Computed values

* amorphous InGaZnO_x (In/Ga/Zn molar ratio 5/1/6), hydroxyl's O at interstitial H (charge +1): HSE06 on r2SCAN geometries (remark: such values missed their lab check; a learned potential made the glass; some sites aren't minima in HSE06; some sites include a lasting rearrangement of the glass) 30-site mean of the magnitude of C_Q = eQV_zz/h for O-17 5.34 MHz, ¹⁷O C_Q magnitude (min of 30 sites) 3.18 MHz, largest absolute ¹⁷O NQCC (C_Q) of 30 oxygen sites 7.05 MHz, spread (1 s.d.) in the absolute value of the nuclear quadrupole coupling constant C_Q of ¹⁷O among 30 sites 1.13 MHz, mean absolute nuclear quadrupole coupling constant C_Q of oxygen-17 across the 11 sites bonded to 2 indium and 1 zinc neighbours 5.25 MHz, ¹⁷O quadrupole coupling constant magnitude C_Q averaged over the 7 sites where the ¹⁷O bonds to 3 In 5.57 MHz
* a-InGaZnO₄ (low density, 4.75 g/cc), hydroxyl's O at interstitial H (charge -1; with two electrons trapped on metals): HSE06 on r2SCAN geometries (remark: such values missed their lab check; a learned potential made the glass; some sites may ionize in a larger cell; some sites aren't minima in HSE06; some sites include a lasting rearrangement of the glass; most sites are probably less stable than at charge +1) mean absolute nuclear quadrupole coupling constant C_Q of oxygen-17 across the 7 sites bonded to 1 indium and 1 zinc neighbours 6.33 MHz, mean absolute nuclear quadrupole coupling constant C_Q of oxygen-17 across the 4 sites bonded to 1 indium and 2 zinc neighbours 6.38 MHz
* amorphous ternary oxide containing gallium and zinc in a mole ratio of 2 to 1, hydroxyl's O at interstitial H (charge -1; with two electrons trapped on metals): LAK on r2SCAN geometries (remark: such values missed their lab check; a learned potential made the glass; some sites may ionize in a larger cell; some sites aren't minima in HSE06; most sites include a lasting rearrangement of the glass) 34-site mean of the magnitude of C_Q = eQV_zz/h for O-17 5.97 MHz, ¹⁷O C_Q magnitude (min of 34 sites) 3.19 MHz, largest absolute ¹⁷O NQCC (C_Q) of 34 oxygen sites 7.82 MHz, spread (1 s.d.) in the absolute value of the nuclear quadrupole coupling constant C_Q of ¹⁷O among 34 sites 1.15 MHz, ¹⁷O quadrupole coupling constant magnitude C_Q averaged over the 9 sites where the ¹⁷O bonds to 2 Ga 6.56 MHz, mean absolute nuclear quadrupole coupling constant C_Q of oxygen-17 across the 7 sites bonded to 1 gallium and 1 zinc neighbours 6.65 MHz
* amorphous ternary oxide containing gallium and zinc in a mole ratio of 5 to 1, hydroxyl's O at interstitial H (charge -1; with two electrons trapped on metals): HSE06 on r2SCAN geometries (remark: such values missed their lab check; a learned potential made the glass; some sites may ionize in a larger cell; some sites aren't minima in HSE06; most sites include a lasting rearrangement of the glass) 36-site mean of the magnitude of C_Q = eQV_zz/h for O-17 6.38 MHz, ¹⁷O C_Q magnitude (min of 36 sites) 3.35 MHz, largest absolute ¹⁷O NQCC (C_Q) of 36 oxygen sites 8.10 MHz, spread (1 s.d.) in the absolute value of the nuclear quadrupole coupling constant C_Q of ¹⁷O among 36 sites 1.16 MHz, ¹⁷O quadrupole coupling constant magnitude C_Q averaged over the 20 sites where the ¹⁷O bonds to 2 Ga 6.68 MHz, mean absolute nuclear quadrupole coupling constant C_Q of oxygen-17 across the 6 sites bonded to 2 gallium and 1 zinc neighbours 4.89 MHz
* amorphous InGaZnO_x (In/Ga/Zn molar ratio 1/3/6), hydroxyl's O at interstitial H (charge +1): LAK on r2SCAN geometries (remark: such values missed their lab check; a learned potential made the glass; some sites aren't minima in HSE06; some sites include a lasting rearrangement of the glass) 31-site mean of the magnitude of C_Q = eQV_zz/h for O-17 5.53 MHz, ¹⁷O C_Q magnitude (min of 31 sites) 3.03 MHz, largest absolute ¹⁷O NQCC (C_Q) of 31 oxygen sites 7.47 MHz, spread (1 s.d.) in the absolute value of the nuclear quadrupole coupling constant C_Q of ¹⁷O among 31 sites 1.18 MHz, mean absolute nuclear quadrupole coupling constant C_Q of oxygen-17 across the 7 sites bonded to 1 gallium and 1 zinc neighbours 6.19 MHz, mean absolute nuclear quadrupole coupling constant C_Q of oxygen-17 across the 3 sites bonded to 1 gallium and 2 zinc neighbours 5.71 MHz
* amorphous InGaZnO_x (In/Ga/Zn molar ratio 2/1/3), hydroxyl's O at interstitial H (charge -1; with two electrons trapped on metals): HSE06 on r2SCAN geometries (remark: such values missed their lab check; a learned potential made the glass; most sites may ionize in a larger cell; some sites aren't minima in HSE06; most sites include a lasting rearrangement of the glass; most sites are probably less stable than at charge +1) ¹⁷O quadrupole coupling constant magnitude C_Q averaged over the 4 sites where the ¹⁷O bonds to 3 Zn 4.46 MHz
* amorphous ternary oxide containing indium and gallium in a mole ratio of 2 to 1, O atom (of those within 4 Å) whose 1s level changes most at an O vacancy holding two H (charge 0): DFT (r2SCAN) (remark: such values missed their lab check; a learned potential made the glass; some sites aren't minima in HSE06; some sites include a lasting rearrangement of the glass) 8-site mean of the magnitude of C_Q = eQV_zz/h for O-17 3.54 MHz, ¹⁷O C_Q magnitude (min of 8 sites) 1.59 MHz, largest absolute ¹⁷O NQCC (C_Q) of 8 oxygen sites 5.56 MHz, spread (1 s.d.) in the absolute value of the nuclear quadrupole coupling constant C_Q of ¹⁷O among 8 sites 1.46 MHz
* amorphous ternary oxide containing indium and gallium in a mole ratio of 1 to 1, O atom (of those within 4 Å) whose 1s level changes most at an O vacancy (charge 0): HSE06 on r2SCAN geometries (remark: such values missed their lab check; a learned potential made the glass; some sites may ionize in a larger cell; some sites aren't minima in HSE06; some sites include a lasting rearrangement of the glass) mean absolute nuclear quadrupole coupling constant C_Q of oxygen-17 across the 3 sites bonded to 2 indium and 2 gallium neighbours 3.34 MHz, ¹⁷O quadrupole coupling constant magnitude C_Q averaged over the 3 sites where the ¹⁷O bonds to 3 In 4.56 MHz, mean absolute nuclear quadrupole coupling constant C_Q of oxygen-17 across the 3 sites bonded to 3 indium and 1 gallium neighbours 3.35 MHz, mean absolute nuclear quadrupole coupling constant C_Q of oxygen-17 across the 5 sites bonded to 1 indium and 2 gallium neighbours 5.31 MHz
* amorphous InGaZnO_x (In/Ga/Zn molar ratio 1/1/2), O atom (of those within 4 Å) whose 1s level changes most at interstitial H (charge -1): HSE06 on r2SCAN geometries (remark: such values missed their lab check; a learned potential made the glass; some sites include a lasting rearrangement of the glass; most sites probably have a lower form) mean absolute nuclear quadrupole coupling constant C_Q of oxygen-17 across the 3 sites bonded to 1 indium and 2 gallium neighbours 5.16 MHz, average absolute quadrupolar coupling constant C_Q of O-17, 5 sites bonded to 1 In, 1 Ga and 1 Zn 4.97 MHz
* amorphous ternary oxide containing indium and gallium in a mole ratio of 3 to 1, hydroxyl's O at interstitial H (charge -1; with two electrons trapped on metals): DFT (r2SCAN) (remark: such values missed their lab check; a learned potential made the glass; most sites may ionize in a larger cell; some sites aren't minima in HSE06; some sites include a lasting rearrangement of the glass; most sites are probably less stable than at charge +1) 32-site mean of the magnitude of C_Q = eQV_zz/h for O-17 5.37 MHz, ¹⁷O C_Q magnitude (min of 32 sites) 1.35 MHz, largest absolute ¹⁷O NQCC (C_Q) of 32 oxygen sites 7.34 MHz, spread (1 s.d.) in the absolute value of the nuclear quadrupole coupling constant C_Q of ¹⁷O among 32 sites 1.29 MHz, ¹⁷O quadrupole coupling constant magnitude C_Q averaged over the 13 sites where the ¹⁷O bonds to 2 In 5.95 MHz, mean absolute nuclear quadrupole coupling constant C_Q of oxygen-17 across the 5 sites bonded to 2 indium and 1 gallium neighbours 5.79 MHz
* amorphous In-Zn oxide (In:Zn = 1:5), hydroxyl's O at interstitial H (charge +1): DFT (r2SCAN) (remark: such values missed their lab check; a learned potential made the glass; some sites include a lasting rearrangement of the glass) 27-site mean of the magnitude of C_Q = eQV_zz/h for O-17 4.83 MHz, ¹⁷O C_Q magnitude (min of 27 sites) 2.77 MHz, largest absolute ¹⁷O NQCC (C_Q) of 27 oxygen sites 7.12 MHz, spread (1 s.d.) in the absolute value of the nuclear quadrupole coupling constant C_Q of ¹⁷O among 27 sites 1.34 MHz, mean absolute nuclear quadrupole coupling constant C_Q of oxygen-17 across the 6 sites bonded to 1 indium and 2 zinc neighbours 4.49 MHz, ¹⁷O quadrupole coupling constant magnitude C_Q averaged over the 19 sites where the ¹⁷O bonds to 3 Zn 4.95 MHz
* amorphous InGaZnO_x (In/Ga/Zn molar ratio 5/1/3), O atom (of those within 4 Å) whose 1s level changes most at an O vacancy holding one H (charge -1; with two electrons trapped on metals): DFT (r2SCAN) (remark: such values missed their lab check; a learned potential made the glass; most sites may ionize in a larger cell; most sites are probably less stable than at charge +1) 18-site mean of the magnitude of C_Q = eQV_zz/h for O-17 3.60 MHz, ¹⁷O C_Q magnitude (min of 18 sites) 1.87 MHz, largest absolute ¹⁷O NQCC (C_Q) of 18 oxygen sites 6.35 MHz, spread (1 s.d.) in the absolute value of the nuclear quadrupole coupling constant C_Q of ¹⁷O among 18 sites 1.24 MHz, mean absolute nuclear quadrupole coupling constant C_Q of oxygen-17 across the 4 sites bonded to 2 indium and 2 zinc neighbours 3.01 MHz, average absolute quadrupolar coupling constant C_Q of O-17, 3 sites bonded to 1 In, 1 Ga and 1 Zn 5.00 MHz
* amorphous InGaZnO_x (In/Ga/Zn molar ratio 2/1/1), hydroxyl's O at interstitial H (charge +1): DFT (r2SCAN) (remark: such values missed their lab check; a learned potential made the glass; some sites aren't minima in HSE06; some sites include a lasting rearrangement of the glass) 33-site mean of the magnitude of C_Q = eQV_zz/h for O-17 5.31 MHz, ¹⁷O C_Q magnitude (min of 33 sites) 2.90 MHz, largest absolute ¹⁷O NQCC (C_Q) of 33 oxygen sites 7.36 MHz, spread (1 s.d.) in the absolute value of the nuclear quadrupole coupling constant C_Q of ¹⁷O among 33 sites 1.06 MHz, mean absolute nuclear quadrupole coupling constant C_Q of oxygen-17 across the 7 sites bonded to 2 indium and 1 zinc neighbours 5.14 MHz, ¹⁷O quadrupole coupling constant magnitude C_Q averaged over the 8 sites where the ¹⁷O bonds to 3 In 5.70 MHz
* amorphous ternary oxide containing indium and zinc in a mole ratio of 1 to 1, O atom (of those within 4 Å) whose 1s level changes most at an O vacancy (charge +2): LAK on r2SCAN geometries (remark: such values missed their lab check; a learned potential made the glass; some sites aren't minima in HSE06; some sites include a lasting rearrangement of the glass) 32-site mean of the magnitude of C_Q = eQV_zz/h for O-17 2.97 MHz, ¹⁷O C_Q magnitude (min of 32 sites) 1.36 MHz, largest absolute ¹⁷O NQCC (C_Q) of 32 oxygen sites 6.51 MHz, spread (1 s.d.) in the absolute value of the nuclear quadrupole coupling constant C_Q of ¹⁷O among 32 sites 1.23 MHz, mean absolute nuclear quadrupole coupling constant C_Q of oxygen-17 across the 9 sites bonded to 2 indium and 2 zinc neighbours 2.51 MHz, ¹⁷O quadrupole coupling constant magnitude C_Q averaged over the 4 sites where the ¹⁷O bonds to 3 In 5.07 MHz
* amorphous InGaZnO_x (In/Ga/Zn molar ratio 4/2/3), O atom (of those within 4 Å) whose 1s level changes most at an O vacancy holding one H (charge -1; with two electrons trapped on metals): HSE06 on r2SCAN geometries (remark: such values missed their lab check; a learned potential made the glass; most sites may ionize in a larger cell; some sites include a lasting rearrangement of the glass; most sites are probably less stable than at charge +1) average absolute quadrupolar coupling constant C_Q of O-17, 3 sites bonded to 1 In, 1 Ga and 1 Zn 5.00 MHz